| crystal | space group | case | observed | functional | remark | defect formation enthalpy ΔH_f [eV] |
|---|---|---|---|---|---|---|
| cesium potassium mercury arsenide (Cs2K2HgAs2) | No. 166 | neutral potassium-site vacancy, 28-atom supercell, referenced to the pure elements | - | MS-B86bl | doubtful: it includes the strain energy of another functional's geometry | 1.4 |
| rhodium indium lead sulfide (Rh3InPbS2) | No. 166 | neutral lead-site vacancy, 28-atom supercell, referenced to the pure elements | - | DFT-PBEsol | - | 2.7 |
| WPd12In3 | P4/mmm | neutral Pd vacancy (site 2 of 5), 32-atom cell, from the pure elements | - | r²SCAN+rVV10 | - | 1.5 |
| intermetallic TiNb2WAl12 | No. 35 | neutral niobium-site vacancy (site 1 of 2), 48-atom supercell, referenced to the pure elements | - | DFT-HSE06 | doubtful: it includes the strain energy of another functional's geometry | 3.0 |
| radium scandium platinum oxide (Ra2ScPtO6) | No. 225 | neutral interstitial oxygen, 40-atom supercell, referenced to the pure elements | - | DFT-HSE06 | doubtful: it includes the strain energy of another functional's geometry | 3.7 |
| Cd3S2Te | No. 156 | neutral antisite cadmium on the tellurium sublattice, 24-atom supercell, referenced to the pure elements | - | DFT-r2SCAN | - | 2.9 |
| titanium zirconium tantalum selenide (TiZr2TaSe8) | No. 12 | neutral selenium-site vacancy (site 4 of 4), 24-atom supercell, referenced to the pure elements | - | HSE06+D3(BJ) | doubtful: it includes the strain energy of another functional's geometry | 4.1 |
| HfZr3S7Se | P3m1 | neutral Zr vacancy (site 1 of 3), 36-atom cell, from the pure elements | - | r²SCAN+D3(BJ) | - | 7.8 |
| niobium tungsten oxide (NbWO4) | No. 109 | neutral tungsten-site vacancy, 36-atom supercell, referenced to the pure elements | - | PET-OMAD-S (machine-learned potential) | - | 1.1 |
| intermetallic YSc2Pd4In | No. 166 | neutral antisite scandium on the yttrium sublattice, 32-atom supercell, referenced to the pure elements | - | rev-vdW-DF2 | doubtful: it includes the strain energy of another functional's geometry | -0.3 |
| intermetallic LaY5Al4 | No. 123 | neutral yttrium-site vacancy (site 3 of 3), 40-atom supercell, referenced to the pure elements | - | PET-OMat-S (machine-learned potential) | - | 1.6 |
| hcp Cd | P63/mmc | neutral Cd vacancy, 36-atom cell, from the pure elements | Cd (P63/mmc): vacancy formation energy 0.41 eV (monovacancy enthalpy, suggested value) | DFT (LDA) | doubtful: it includes the strain energy of another functional's geometry | 0.6 |
| cobalt aluminum germanide (Co2Al2Ge) | No. 164 | neutral antisite germanium on the aluminum sublattice, 30-atom supercell, referenced to the pure elements | - | r²SCAN+rVV10 | - | 0.3 |
| La9ScSn2 | P4/mmm | neutral La vacancy (site 3 of 4), 24-atom cell, from the pure elements | - | PET-OMat-S (machine-learned potential) | - | 1.0 |
| SiGe | Amm2 | neutral Si vacancy (next to 3 Ge and 1 Si), under +1.5% of biaxial strain in the (10-10) plane, 32-atom cell, Ge-rich | - | DFT-HSE06 | doubtful: it includes the strain energy of another functional's geometry | 3.3 |
| Sc5Ag4In | P4/mmm | neutral Sc vacancy (site 3 of 3), 40-atom cell, from the pure elements | - | PET-OMat-S (machine-learned potential) | - | 1.4 |